DFT results

monoclinic scandium nickel indium silicide Sc4Ni2In3Si (P2/m); r2SCAN; density: 5.85 g/cm³; energy above competing phases: 74 meV/atom; cohesive energy: 4.32 eV/atom; states at Fermi level: 0.53 per eV per atom
Mg2FeO2(BO3) (Pbam), (201) surface; r²SCAN+U; surface energy: 1.19 J/m²